DFT results

compound  space group  system  method  remark  result
WPt2  I4/mmm  -  HISS+SOC  -  density of states within about 0.2 eV of the Fermi level 0.252 states/eV per atom
YScAg₄  C2/m  under biaxial strain of +1.5% in the (010) plane, other dimensions fixed  LDA  -  density of states within about 0.2 eV of the Fermi level 0.412 states/eV per atom; energy relative to the unstrained cell 6.339 meV/atom; mean in-plane stress, positive in tension 3.428 GPa
Ir2Ni  P-3m1  -  HSE06  -  density of states within about 0.2 eV of the Fermi level 0.512 states/eV per atom; spin polarisation near the Fermi level 8.20 %; largest spin moment on one atom 1.261 μB
BaAgGaGe₂  I4̄m2  -  HSEsol  -  density of states within about 0.2 eV of the Fermi level 0.244 states/eV per atom
SrPdMg  P6̄m2  in the SrPdIn lattice  PBEsol  -  density of states within about 0.2 eV of the Fermi level 0.431 states/eV per atom; mean Fermi velocity 6.403 10⁵ m/s; Drude plasma energy (mean over directions) 4.667 eV; Drude plasma energy (in the basal plane) 5.048 eV; Drude plasma energy (along c) 3.792 eV; resistivity times mean free path, ρλ (mean over directions) 16.74 10⁻¹⁶ Ω m²
CoAuSn₄  P4/mmm  -  LDA  -  density of states within about 0.2 eV of the Fermi level 0.477 states/eV per atom
Ta₄CN  C2/m  -  MS-PBEl  -  density of states within about 0.2 eV of the Fermi level 0.373 states/eV per atom
inverse Heusler Mn₂FeGa  F4̄3m  -  rev-vdW-DF2+SOC  doubtful  density of states within about 0.2 eV of the Fermi level 1.010 states/eV per atom; largest spin moment on one atom 2.466 μB; largest orbital moment on one atom, in size 0.032 μB
VGeSb  I4mm  -  N12  -  density of states within about 0.2 eV of the Fermi level 0.548 states/eV per atom; mean Fermi velocity 3.192 10⁵ m/s; shear modulus (Hill average) 88.77 GPa; Young's modulus (Hill average) 216.6 GPa; elastic constant C11 240.8 GPa; elastic constant C12 85.33 GPa
Ni₂AgGa  I4/mmm  -  LDA  -  density of states within about 0.2 eV of the Fermi level 0.386 states/eV per atom; mean Fermi velocity 6.407 10⁵ m/s
Zn2Al  P-3m1  -  r2SCAN  doubtful: the k-mesh, or the interpolation on it, may be too coarse  density of states within about 0.2 eV of the Fermi level 0.212 states/eV per atom
NiAs-type TiS  -  -  HISS  doubtful: the average over energy may be far from the value at the Fermi level itself, and can even change the other way  density of states within about 0.2 eV of the Fermi level 0.336 states/eV per atom
Fe₃PtPd₂  Cmmm  -  LDA  -  density of states within about 0.2 eV of the Fermi level 0.702 states/eV per atom; spin polarisation near the Fermi level -42.51 %; largest spin moment on one atom 2.788 μB
Ca₂AgAl₇  P4̄m2  in the La₂AgAl₇ lattice  rev-vdW-DF2  -  density of states within about 0.2 eV of the Fermi level 0.269 states/eV per atom
TaV₂SiC₄  P3m1  biaxially strained by -1% in the (101̄0) plane  r2SCAN  -  density of states within about 0.2 eV of the Fermi level 0.575 states/eV per atom; energy relative to the unstrained cell 2.847 meV/atom; mean in-plane stress, positive in tension -3.934 GPa
SnSTe  C2/m  -  rVV10  -  density of states within about 0.2 eV of the Fermi level 0.321 states/eV per atom